DFT results

bare Ru(0001) versus methylated amorphous SiO2 (a model of SiOCH), with 2.8 Si-CH3 and 1.4 OH per nm², initial uptake of tricarbonyl(trimethylenemethane)ruthenium after the inhibitor 2,2,6,6-tetramethyl-3,5-heptanedione (enol) (100 Pa; a layer with a one-molecule gap in each cell wherever it stays), precursor at 10 Pa | transition-state theory on optB88-vdW//r²SCAN+rVV10 (no better than guessing on published processes) (remark: r2SCAN+rVV10 missed its lab check on sticking probabilities; first steps on ideal surfaces, not a film's selectivity; one patch of a glass that a learned potential made; the slab may have a lower form; this approach missed its lab check on selectivity; uptake on Ru(0001) is rough; uptake on SiOCH may be too low) | log10 of the Ru(0001)/SiOCH uptake rate ratio at 150 °C: 8.2